| Formula | Symmetry | System | Theory | Result |
|---|---|---|---|---|
| ZnTiN2 | Pna21 | - | DFT-HSE06 | ΔHf -1.0 eV per atom |
| orthorhombic Ag3PS4 | Pmn21 | - | r2SCAN with the gap of HSE06, with independent particles | max. principal RI (λ = 1550 nm) 2.53 |
| double perovskite Ca2FeWO6 | P21/c | - | r2SCAN+U | site magnetic moment (max.) 3.44 μ_B; magnetisation μ0M 0.00 T; energy by which FM order is favored over the best competing order -7 meV per magnetic atom |
| Ge2N3H | Cmc21 | - | Boltzmann equation in r2SCAN | mean ratio of phonon line width to phonon frequency at 300 K (DFT-BTE, r2SCAN) 10.32 % |
| orthorhombic Lu3Os | Pnma | - | linear response in r2SCAN | electron-phonon coupling constant λ 0.32 |
| tetragonal Mg2Pt | I4/mcm | - | the bands' velocities (r2SCAN, with PBEsol's spin-orbit correction) | Drude plasma frequency calculated with r2SCAN 4.15 eV |
| CaV2O6 | C2/m | temperature: 300 | Boltzmann equation in the hybrid HSE06 | average lattice thermal conductivity at 300 K from the Boltzmann transport equation (HSE06) 3.65 W m-1 K-1; lowest directional lattice thermal conductivity at 300 K from the Boltzmann transport equation with HSE06 1.85 W m-1 K-1; lattice thermal conductivity anisotropy ratio κ_max/κ_min at 300 K (BTE, HSE06) 3.18; mean relative phonon linewidth at 300 K (BTE, HSE06) 3.78 %; off-diagonal share of the lattice thermal conductivity at 300 K in an HSE06 BTE calculation 11.55 % |
| MgPo | F-43m | (100) surface | DFT-r2SCAN | γ_surf 0.4 J/m² |
| alpha-GaAsO4 | - | wavelength: 193, thickness: 1000, diameter: 30, bias: 2, gap: G0W0, bands: semilocal | G0W0 from r2SCAN, with r2SCAN's spin-orbit correction | calculated absorber energy bandgap (Eg) in the photodiode 6.64 eV |
| tetragonal CsNa2BN2 | I4/mmm | gap: own, wavelength: 450, height: 90 | r2SCAN with the gap of HSE06, with independent particles | max. principal RI (λ = 450 nm) 2.06 |
| tetragonal Li2PbSiS4 | I-42m | - | DFT-r2SCAN | ρ 3.84 g cm⁻³; decomposition energy (negative if stable) -6 meV atom⁻¹; cohesion energy 3.90 eV per atom |
| cubic InNb3N4 | Pm-3m | - | DFT-r2SCAN | magnetic moment 0.0 μ_B/atom |